DFT results

Task: estimate the r2SCAN meta-GGA result for the (11-20) surface of CoNi2Zn (R-3m) (7.5 Å film).
Answer: magnetic moment 0.78 μB per atom

Q: What does HSE06 hybrid DFT give for trigonal Ag₂CaSe₂ (P3̄m1, #164)?
A: The calculated largest spacing between adjacent energy levels near the Fermi level is 1.500 eV and the calculated electronic gap between occupied and empty levels is 1.500 eV.